individual ruthenium adatom on the surface of monolayer 1T-HfSe₂ | r²SCAN+rVV10 | d_min(adatom–Se) at the saddle point of the lowest-energy hopping path: 2.38 Å | hTS of the easiest hop (zero at the clean surface's outermost atom): 0.10 Å | net Bader charge at the saddle point of the lowest-energy hopping path: -0.16 e | abs(ms) of the adatom from Hirshfeld partitioning, saddle point of the lowest-barrier hop: 0.00 Bohr magnetons
individual germanium adatom on the surface of monolayer 1T-PtSe₂ | r²SCAN+rVV10 (remark: the program warned about an electronic state) | d_min(adatom–Se) at the saddle point of the lowest-energy hopping path: 2.55 Å | hTS of the easiest hop (zero at the clean surface's outermost atom): 1.81 Å | net Bader charge at the saddle point of the lowest-energy hopping path: 0.50 e | abs(ms) of the adatom from Hirshfeld partitioning, saddle point of the lowest-barrier hop: 0.23 Bohr magnetons